Computed values

formula & space group & theory & result \\
\hline
DyH2Cl & P-3m1 & r2SCAN+rVV10 & density 5.81 g/cm³ \\
Fe3Al2 & Pmmm & r²SCAN & bulk modulus 100 GPa \\
trigonal Al$_2$MgO$_5$Zn & P3m1 & r²SCAN & density 4.33 g/cm³; energy above competing phases 103 meV/atom; cohesive energy 5.54 eV/atom \\
triclinic As$_8$Bi$_{22}$MoSe$_{24}$Y & P1 & r2SCAN+rVV10 & density 7.40 g/cm³; energy above competing phases 96 meV/atom; cohesive energy 3.10 eV/atom \\